DFT results

formula & space group & functional & result & experiment \\
\hline
Tl$_{2}$SrO$_{4}$ & Pnma & r²SCAN & mean Bader charge (Tl) 1.54 e; mean Bader charge (Sr) 1.61 e; mean Bader charge (O) -1.17 e & - \\
tin disulfide & R$\bar{3}$m & r2SCAN+rVV10 & energy of formation -0.52 eV per atom & SnS2 (P-3m1): formation enthalpy -167.4 kJ/mol, or -0.5783 eV/atom (298 K) \\